platinum dibismuthide (PtBi₂) (space group Pnnm), (100) facet, 11.2 Å thick film
functional: vdW-DF-cx
vacuum work function: 4.25 eV